Calculated properties

B3 aluminum phosphide, Pt atom occupying an Al lattice site (Pt_Al) / HSE06 hybrid DFT / distance from the Pt atom to its nearest neighbour, P (charge +1): 2.31 Å / displacement of the Pt atom from the lattice site (charge +1): 0.21 Å / distance from the Pt atom to its nearest neighbour, P (charge 0): 2.33 Å / displacement of the Pt atom from the lattice site (charge 0): 0.16 Å / distance from the Pt atom to its nearest neighbour, P (charge -1): 2.33 Å / displacement of the Pt atom from the lattice site (charge -1): 0.19 Å